orthorhombic GaVTa (Imma, #74) ((100) in-plane biaxial strain of -1%) was studied in HSE12s, where its density of electronic states g(E) within roughly 0.2 eV on either side of the Fermi level equals 0.500 states/eV per atom, its strain energy equals 3.789 meV atom⁻¹ and its average of the two in-plane principal stresses (tension taken as positive) equals -4.158 GPa.
Within HSE06, Ti2RuSi2 (Immm) (+1.6% biaxial strain in the (001) plane, other dimensions held) is found to have a density of electronic states g(E) within roughly 0.2 eV on either side of the Fermi level of 0.528 states/eV per atom, a strain energy of 12.46 meV atom⁻¹ and an average of the two in-plane principal stresses (tension taken as positive) of 8.023 GPa.
Hf2GaN (R3m) was studied in optB88-vdW, where its density of electronic states g(E) within roughly 0.2 eV on either side of the Fermi level equals 0.351 states/eV per atom and its mean Fermi speed equals 5.042 10⁵ m/s.
Within LDA, B2 AlCo (sheared by +3% between the [001] and [110] axes) is found to have a density of electronic states g(E) within roughly 0.2 eV on either side of the Fermi level of 0.463 states/eV per atom, a mean Fermi speed of 3.205 10⁵ m/s, a strain energy of 4.995 meV atom⁻¹ and a shear stress of 4.888 GPa.
cubic ZnCuTiMg (F$\bar{4}$3m, #216) (pressure: 5 GPa) was studied in LDA, where its density of electronic states g(E) within roughly 0.2 eV on either side of the Fermi level equals 0.506 states/eV per atom and its mean Fermi speed equals 4.258 10⁵ m/s.
Within PBEsol, VSi (P213) (on the lattice of CrSi) is found to have a density of electronic states g(E) within roughly 0.2 eV on either side of the Fermi level of 0.455 states/eV per atom.
tetragonal ordered HfIn$_{0.5}$Ga$_{0.5}$ (P4/mmm, #123) was studied in MS2, where its density of electronic states g(E) within roughly 0.2 eV on either side of the Fermi level equals 0.650 states/eV per atom.
Within v2-sregTM, orthorhombic LiAgRh$_4$ (Pmmm, #47) (sheared by +1.2% between the [010] and [001] axes) is found to have a density of electronic states g(E) within roughly 0.2 eV on either side of the Fermi level of 1.147 states/eV per atom.